DFT results

At the r²SCAN-D4//ωB97X-D3(BJ) level, the gas-phase protolysis MoCp(CO)2(NO) + HCl → MoCl(CO)2(NO) + CpH (remark: the same calculation in ωB97M-V missed its lab check on activation energies; the saddle lies below the separated products) shows an activation enthalpy at 298 K (from separated reactants, singlet path) of 87.7 kJ/mol. At the ωB97M-V//PBE0-D3(BJ) level, the gas-phase reaction Ti(OMe)4 → TiH(OMe)3 + HCHO (remark: not checked against measurements; the saddle lies below the separated products) shows an activation enthalpy at 298 K (one step) of 223.0 kJ/mol, a Gibbs energy of activation at 298 K and 1 bar (one step) of 228 kJ/mol, a Gibbs energy of activation at 500 K and 1 bar (one step) of 227 kJ/mol and a Gibbs energy of activation at 700 K and 1 bar (one step) of 225 kJ/mol. According to r²SCAN-D4//PBE0-D3(BJ), the gas-phase reaction Ge(dmamp)2 + HF → GeF(dmamp) + Hdmamp (dmamp: 1-dimethylamino-2-methyl-2-propoxo) (remark: not checked against measurements; the reactants first form a complex; the barrier from the reactants' complex may be much higher) has an activation enthalpy at 298 K (one step, from separated reactants) of -10.7 kJ/mol. At the ωB97M(2)//PBE0-D3(BJ) level, the gas-phase reaction SnH3F → SnH2 + HF (remark: not checked against measurements) shows an activation enthalpy at 298 K (one step) of 217.3 kJ/mol. At the ωB97M-V//PBE0-D3(BJ) level, the gas-phase reaction YCp3 + NH3 → YCp2(NH2) + CpH (remark: not checked against measurements; the saddle lies below the separated products; the barrier from the reactants' complex may be much higher) shows an activation enthalpy at 298 K (one step, from separated reactants) of 68.8 kJ/mol, a Gibbs energy of activation at 298 K and 1 bar (one step, from separated reactants) of 109 kJ/mol, a Gibbs energy of activation at 500 K and 1 bar (one step, from separated reactants) of 137 kJ/mol and a Gibbs energy of activation at 700 K and 1 bar (one step, from separated reactants) of 165 kJ/mol. According to PBE0-D3(BJ)//ωB97X-D3(BJ), the insertion reaction SiF4 + SiCl2 → SiCl2FSiF3 in the gas phase (remark: the same calculation in ωB97M-V missed its lab check on activation energies) has an activation enthalpy at 298 K (from separated reactants, singlet path) of 60.4 kJ/mol. At the PW6B95-D3(BJ)//ωB97X-D3(BJ) level, the gas-phase abstraction Ru(C2H5)Cp(CO)2 + CH3 → Ru(CH3CH)Cp(CO)2 + CH4 (remark: the same calculation in ωB97M-V missed its lab check on activation energies) shows an activation enthalpy at 298 K (from separated reactants, doublet path) of 26.2 kJ/mol. At the ωB97M-V//PBE0-D3(BJ) level, the gas-phase reaction In(NEt2)3 → In(NHEt)(NEt2)2 + C2H4 (remark: not checked against measurements) shows an activation enthalpy at 298 K (one step) of 256.4 kJ/mol, a Gibbs energy of activation at 298 K and 1 bar (one step) of 255 kJ/mol, a Gibbs energy of activation at 500 K and 1 bar (one step) of 254 kJ/mol and a Gibbs energy of activation at 700 K and 1 bar (one step) of 254 kJ/mol. According to r²SCAN-D4//PBE0-D3(BJ), the gas-phase reaction MoF5 + SiH4 → MoHF4 + SiH3F (remark: not checked against measurements) has an activation enthalpy at 298 K (one step, from separated reactants) of 41.1 kJ/mol. At the r²SCAN-D4//ωB97M-V level, the gas-phase reaction Ir(thd)(cod) + H2 → IrH(cod) + Hthd (cod: 1,5-cyclooctadiene, thd: 2,2,6,6-tetramethyl-3,5-heptanedionato) (remark: not checked against measurements; the saddle lies below the separated products; oxidative addition wasn't searched) shows an activation enthalpy at 298 K (one step, from separated reactants) of 105.8 kJ/mol. According to ωB97M-V//PBE0-D3(BJ), the gas-phase reaction Si(OH)(OtBu)3 + NH3 → Si(NH2)(OH)(OtBu)2 + tBuOH (remark: not checked against measurements; the barrier from the reactants' complex may be much higher) has an activation enthalpy at 298 K (one step, from separated reactants) of 129.0 kJ/mol, a Gibbs energy of activation at 298 K and 1 bar (one step, from separated reactants) of 179 kJ/mol, a Gibbs energy of activation at 500 K and 1 bar (one step, from separated reactants) of 213 kJ/mol and a Gibbs energy of activation at 700 K and 1 bar (one step, from separated reactants) of 247 kJ/mol. At the r²SCAN-D4//ωB97X-D3(BJ) level, the gas-phase reaction Si(CH3)3(N(CH3)2) + SiH3OH → Si(CH3)3(OSiH3) + HN(CH3)2 (second reactant: a molecular model of a lone silanol, in its smallest model; surface modeled: silica) (remark: not checked against measurements) shows an activation enthalpy at 298 K (from separated reactants, singlet path) of 36.8 kJ/mol. According to PBE0-D3(BJ), the gas-phase reaction V(NEt2)4 → V(NHEt)(NEt2)3 + C2H4 (remark: not checked against measurements) has an activation enthalpy at 298 K (one step) of 256.7 kJ/mol and an activation entropy at 298 K and 1 bar (one step) of -9 J/(mol K). According to PW6B95-D3(BJ)//ωB97X-D3(BJ), the gas-phase reaction MoF6 + Si(NH2)(OSiH3)3 → Mo(NH2)F5 + SiF(OSiH3)3 (second reactant: a molecular model of an amino group on oxide; surface modeled: silicon oxynitride) (remark: not checked against measurements) has an activation enthalpy at 298 K (from separated reactants, singlet path) of 5.3 kJ/mol. According to PBE0-D3(BJ)//ωB97X-D3(BJ), the gas-phase conversion of Al(CH3)3 to Al(CH3O)(CH3)2 via protonolysis by CH3OH with release of CH4 (remark: the same calculation in ωB97M-V missed its lab check on activation energies) has an activation enthalpy at 298 K (from separated reactants, singlet path) of -29.2 kJ/mol. At the ωB97M-V//PBE0-D3(BJ) level, the gas-phase reaction WO2Cl2 + SiH4 → WO2HCl + SiH3Cl (remark: not checked against measurements) shows an activation enthalpy at 298 K (one step, from separated reactants) of 104.1 kJ/mol, a Gibbs energy of activation at 298 K and 1 bar (one step, from separated reactants) of 145 kJ/mol, a Gibbs energy of activation at 500 K and 1 bar (one step, from separated reactants) of 174 kJ/mol and a Gibbs energy of activation at 700 K and 1 bar (one step, from separated reactants) of 203 kJ/mol.